DFT results

* (CH3)2NNH2 adsorbed on Ru(0001) precovered with 0.6 cymene per nm², 1.59 nm² cell, cymene: p-cymene: RPBE//rev-vdW-DF2 (remark: the same calculation in rev-vdW-DF2 missed its lab check on clean surfaces; the clean surface's cell may differ in width) adsorption energy difference from the bare surface (positive if weaker) 0.31 eV
* CH2OH on Mo(321) in the presence of preadsorbed acac (1.8 ligands/nm²), 1.67 nm² cell, acac: acetylacetonate: r2SCAN+rVV10//rev-vdW-DF2 (remark: the same calculation in rev-vdW-DF2 missed its lab check on clean surfaces; the layer has a lower arrangement that the search missed; the clean surface's cell may differ in width) adsorption energy difference from the bare surface (positive if weaker) 0.07 eV